Compound & Space group & Method & Remark & Bulk modulus [GPa] \\
\hline
K5AuI2Br2 & Cm & PET-OMAD-S (machine-learned potential) & - & 14 \\
Mo3Co3Al2 & R32 & EAM (force field) & - & 139 \\
PtO2F2 & P-1 & rVV10 & - & 36 \\
In3Ga2Bi5 & R3m & PET-OMAD-S (machine-learned potential) & - & 36 \\
Ga4Te3Se & Pm & PET-OMAD-S+D3(BJ) (machine-learned potential) & - & 35 \\
InGaS2 & R3m & rev-vdW-DF2 & - & 30 \\
Nb6PtAg & Pm-3 & GGA-PBEsol & - & 203 \\
LaYMo2N6 & Pm & PET-OMAD-S (machine-learned potential) & doubtful: the cell is unstable against strain in DFT & 105 \\